A Cl atom (in AlCl2; bonded to Al, and to Ir of the surface) of reacted AlMeCl2 (split into AlCl2 (on Ir and O) and CH3 (on O)) on O-covered Ir(111) (0.25 ML, fcc sites, 2×2) (surface coverage 0.98 nm⁻²) was studied in r2SCAN+rVV10 (remark: other products may be lower), where its bond length Cl-Al equals 2.25 Å, its bond length Cl-Ir (to the surface) equals 2.46 Å and its height above the adsorbate-free surface's top heavy atom equals 1.3 Å.